Crystal	Case	Functional	Remark	Relative potential energy (reference: substrate at rest, projectile far from the surface) [eV]
reconstructed, unterminated β-Si3N4(0001) slab	one impact of a neutral 25 eV H atom, incident along the normal, on a line that passes 1.78 Å from N 0.8 Å below the top and 0.46 Å from Si 1.9 Å below the top, slab at 0 K, at the moment of the greatest force on the projectile	r2SCAN+rVV10 on r2SCAN geometries	not checked against measurements; one trajectory, not a mean	16.55